* Sc2Ni6Si(0001) surface in P-3m1, 10.6 Å slab: PET-OMat-S (machine-learned potential) surface energy γ 1.53 J/m²
* SrO, (10-11) thin film, approximately 15 Å thick, with S on the outermost O sites: LDA electron affinity (EA) 5.34 eV
* Y2AuZn(110) surface in Fm-3m, 10.0 Å slab: OFR2 vacuum work function 3.46 eV
* Ca2Pd3NiAs4 in P-4m2: OFR2 electronic DOS in a window of about ±0.4 eV centered on the Fermi energy 0.517 states/eV per atom
* In5Sn(10-10) surface in R32, 9.9 Å slab: r2SCAN vacuum work function 4.06 eV
* IrCuZnGa in I-4m2: MACE-MPA-0 (machine-learned potential) elastic stiffness coefficient c44 65.08 GPa, νH 0.360, polycrystalline P-wave velocity 4.402 km s⁻¹, transverse elastic wave velocity in the polycrystal 2.057 km s⁻¹, Debye temperature from elastic constants 288.1 K
* NaNb3O8 in Pmmn, chlorine at the oxygen position (ClO) (site 4 of 5), site fraction 1/32: r2SCAN unit-cell edge length a 3.874 Å, length of lattice vector b 8.802 Å, cell length c 10.26 Å, average bond length at the dopant site (2 nearest neighbors) 2.362 Å, volume change per atom 2.437 %
* In2Bi2Te5 in P-3m1, zinc at the indium position (ZnIn), site fraction 1/8: r2SCAN+rVV10 (remark: doubtful) electronic DOS in a window of about ±0.4 eV centered on the Fermi energy 0.318 states/eV per atom
* HfZr2C3, (10-10) thin film, ~11 Å thick ({211} of the parent cubic lattice), outermost C replaced by Ge: PBEsol electronic DOS in a window of about ±0.2 eV centered on the Fermi energy 0.284 states/eV per atom
* chalcopyrite ZnSnAs2, cadmium at the zinc position (CdZn), site fraction 1/8: r2SCAN unit-cell edge length a 5.902 Å, cell length c 11.79 Å, average bond length at the dopant site (4 nearest neighbors) 2.614 Å, volume change per atom 1.479 %
* ZrIrSi(100) surface in Pnma, 6.5 Å slab: HSE06 (remark: doubtful: it includes the strain energy of another functional's geometry) surface energy γ 2.64 J/m²
* Pt4Cd3Al in Fmmm: r2SCAN electronic DOS in a window of about ±0.4 eV centered on the Fermi energy 0.243 states/eV per atom
* La3P2S(11-20) surface in P-3m1, 4.2 Å slab: PBEsol surface energy γ 1.11 J/m²
* Ag4HgGe2S7 in Cc, Ga substituting for Ge (site 1 of 2), 1 in 4: GAM (remark: doubtful: it includes the strain energy of another functional's geometry) energy of substitution 0.18 eV
* Ir2PdSn4 in R-3m: HSE06 electronic DOS in a window of about ±0.2 eV centered on the Fermi energy 0.344 states/eV per atom
* VPd12Ag3 in P4/mmm, neutral silver-site vacancy (v_{Ag}) (site 2 of 2), 32-site supercell: LDA electronic DOS in a window of about ±0.4 eV centered on the Fermi energy 1.075 states/eV per atom
* MnTe2S6 in C2/m, isolated sheet, layer number N = 1: r2SCAN+rVV10 calculated band gap 0.15 eV
* Ca4AgCuN2(010) surface in Amm2, 7.0 Å slab: PBEsol vacuum work function 3.24 eV
* Tl2Pb2Se3(110) surface in C2/m, 12.4 Å slab: GAM calculated band gap 0.99 eV
* SnGeSi2Se8 in C2, neutral selenium-site vacancy (VSe) (site 3 of 4), 48-atom supercell, elemental reference states: r2SCAN formation enthalpy 1.68 eV
* SnGeIn4Se8 in R3m, neutral indium-site vacancy (VIn) (6-fold site), 28-atom supercell, elemental reference states: LDA (remark: doubtful: it includes the strain energy of another functional's geometry) formation enthalpy 1.65 eV
* Pd3In in Pmmn: mBEEF electronic DOS in a window of about ±0.2 eV centered on the Fermi energy 0.401 states/eV per atom
* ε-Fe5Al8, palladium at the iron position (PdFe) (12-fold site), site fraction 1/10: PBEsol+DMFT highest long-lived on-site d-electron moment in the paramagnetic (PM) phase 1.456 μB, largest instantaneous d-electron local moment 2.119 μB
* Hf4TaSSe9 in P1, neutral tantalum-on-hafnium antisite defect (TaHf) (site 3 of 4), 30-site supercell: r2SCAN+D3(BJ) electronic DOS in a window of about ±0.4 eV centered on the Fermi energy 0.220 states/eV per atom